DFT results

monoclinic Al$_{2}$Ti$_{2}$O$_{7}$ (#12) | DFT-r2SCAN | ρ: 3.76 g/cm3 | ΔE vs. competing phases: 56 meV per atom | cohesive energy of the solid: 6.57 eV/atom
trigonal SrCd$_{2}$Sb$_{2}$ (#164) | r2SCAN+rVV10 | ρ: 6.11 g/cm3 | ΔE vs. competing phases: -60 meV per atom | cohesive energy of the solid: 2.68 eV/atom
BeFeF4 (Cmcm) | r2SCAN+U | ρ: 3.39 g/cm3 | ΔE vs. competing phases: 22 meV per atom
orthorhombic barium manganese fluoride (#36) | r2SCAN+U | ρ: 4.66 g/cm3 | ΔE vs. competing phases: -5 meV per atom; vs experimental value: density 4.66 g/cm³ (single crystal, X-ray density, single-crystal X-ray diffraction)
rhombohedral samarium oxide (#167) | DFT-r2SCAN | ρ: 7.29 g/cm3 | ΔE vs. competing phases: 49 meV per atom; vs experimental value: Sm2O3 (monoclinic, C2/m): density 7.43 g/cm³
rhombohedral Li$_{4}$Fe$_{3}$VO$_{8}$ (#166) | r2SCAN+U | ρ: 4.28 g/cm3 | ΔE vs. competing phases: 37 meV per atom
orthorhombic RuOF$_{2}$ (#36) | r2SCAN+rVV10 | ρ: 5.50 g/cm3 | ΔE vs. competing phases: 13 meV per atom | cohesive energy of the solid: 4.50 eV/atom
trigonal Sr$_{2}$AgZn$_{2}$P$_{3}$ (#164) | DFT-r2SCAN | ρ: 4.83 g/cm3 | ΔE vs. competing phases: 31 meV per atom | cohesive energy of the solid: 3.27 eV/atom | density of states at the Fermi level: 0.03 per eV per atom
monoclinic CsAgAu$_{2}$S$_{2}$ (#12) | DFT-r2SCAN | ρ: 6.38 g/cm3 | ΔE vs. competing phases: -10 meV per atom | cohesive energy of the solid: 3.29 eV/atom
rhombohedral LiLuO$_{2}$ (#166) | DFT-PBE | ρ: 7.51 g/cm3 | ΔE vs. competing phases: 74 meV per atom | cohesive energy of the solid: 5.85 eV/atom
tetragonal Li$_{3}$Ru$_{2}$ZnP$_{3}$ (#129) | DFT-r2SCAN | ρ: 4.52 g/cm3 | ΔE vs. competing phases: 32 meV per atom | cohesive energy of the solid: 3.92 eV/atom | density of states at the Fermi level: 0.20 per eV per atom
AlB2-type hafnium diboride | DFT-PBE | ρ: 11.12 g/cm3 | ΔE vs. competing phases: -341 meV per atom | cohesive energy of the solid: 7.31 eV/atom | density of states at the Fermi level: 0.09 per eV per atom; vs experimental value: density 11.19 g/cm³, cohesive energy 494 kcal/mol, or 7.14 eV per atom (derived from the formation enthalpy)
BaMnTe2 (P4/nmm) | r2SCAN+rVV10 | ρ: 5.49 g/cm3 | cohesive energy of the solid: 3.95 eV/atom
orthorhombic LiCrTcO$_{4}$ (#44) | DFT-r2SCAN | ρ: 5.04 g/cm3 | ΔE vs. competing phases: 2 meV per atom | cohesive energy of the solid: 5.34 eV/atom
orthorhombic MnPd$_{2}$F$_{6}$ (#65) | r2SCAN+U | ρ: 5.12 g/cm3 | ΔE vs. competing phases: 20 meV per atom
rhombohedral terbium orthoferrite (#161) | DFT-r2SCAN | ρ: 7.54 g/cm3 | ΔE vs. competing phases: 50 meV per atom; vs experimental value: TbFeO3 (Pnma): density 7.657 g/cm³ (single crystal, X-ray density, X-ray diffraction)